Crystal & Space group & System & Method & Remark & Calculated electronic band gap [eV] \\
\hline
ZrHfFeS$_{5}$ & C2/m & - & r²SCAN+rVV10 & - & 0.00 \\
La$_{2}$Sr$_{3}$Sb$_{4}$ & P2$_{1}$2$_{1}$2$_{1}$ & - & DFT (r2SCAN) & - & 0.65 \\
Ti9PbSi2C6 & P63/mmc & - & DFT (r2SCAN) & - & 0.00 \\
A-site-ordered perovskite Fe$_{4}$Cu$_{3}$CaO$_{12}$ & Im$\bar{3}$ & - & r²SCAN+U & - & 0.00 \\
Cu$_{3}$BaO$_{4}$ & P2/m & - & r²SCANh & - & 2.07 \\
HfCrO$_{5}$ & P4$_{1}$2$_{1}$2 & - & r²SCAN+rVV10 & - & 2.36 \\
1T-VSe2 & P-3m1 & - & r²SCAN+rVV10 & - & 0.00 \\
ThMn$_{2}$La$_{2}$P$_{2}$O$_{4}$ & I4/mmm & - & hybrid DFT (HSE06) & - & 1.74 \\
Ni$_{3}$EuSm$_{4}$C & Cmcm & - & DFT (r2SCAN) & 4f levels left out & 0.00 \\
Fe2CoGe & P4/mmm & - & DFT (r2SCAN) & - & 0.00 \\
Al2Si2O7 & P-1 & - & hybrid DFT (HSE06) & - & 7.70 \\
MoSi2-type Al$_{2}$Os & - & - & hybrid DFT (HSE06) & - & 0.99 \\
SnInO$_{3}$ & R$\bar{3}$ & - & DFT (r2SCAN) & - & 0.00 \\
ordered Hg$_{0.5}$Cd$_{0.5}$O & P2$_{1}$/c & - & hybrid DFT (HSE06) & - & 1.30 \\
GeSi$_{2}$N$_{4}$ & P$\bar{3}$m1 & - & DFT (r2SCAN) & - & 3.79 \\
CuCdO2 & C2/m & - & r²SCAN+U & - & 1.01 \\
WFeMn$_{2}$O$_{6}$ & P1 & - & r²SCAN+U & - & 1.44 \\
Ba$_{4}$Lu$_{2}$O$_{10}$ & P2/c & - & DFT (r2SCAN) & - & 2.26 \\
ordered Hg$_{0.5}$Zn$_{0.5}$As & P4$_{2}$/m & - & hybrid DFT (HSE06) & - & 0.92 \\
CuBaSeS & Cmce & - & hybrid DFT (HSE06) & - & 1.64 \\
Ta3Au2Se & P4/nmm & - & r²SCAN+rVV10 & - & 0.00 \\
OsSbSe & Pbca & - & G0W0 with spin-orbit coupling & - & 1.15 \\
CuCo$_{2}$Ge$_{3}$ & Pnma & - & DFT (r2SCAN) & - & 0.00 \\
W$_{3}$PtCaO$_{12}$ & R$\bar{3}$ & start: HSE06 & GW (G0W0@HSE06) & - & 5.00 \\
AlInAg$_{2}$O$_{4}$ & P3 & - & DFT (r2SCAN) & - & 0.00 \\
GeTcO$_{4}$ & C2/m & - & hybrid DFT (HSE06) & - & 2.57 \\
HgTiNa & P4/nmm & - & DFT (r2SCAN) & - & 0.00 \\
Fe$_{4}$LaSi$_{2}$ & I4/mmm & - & DFT (r2SCAN) & - & 0.00 \\
MnGeTeO$_{6}$ & P$\bar{3}$1c & - & HSE06+D3 & - & 3.46 \\
NbScZn$_{2}$N$_{4}$ & Pm & - & hybrid DFT (HSE06) & - & 2.41 \\
Cu$_{4}$Mn$_{2}$Ba$_{3}$As$_{2}$Te$_{4}$ & I4/mmm & - & hybrid DFT (HSE06) & - & 1.01 \\
CuAgPO$_{4}$ & C2/m & - & r²SCAN+rVV10 & - & 0.96 \\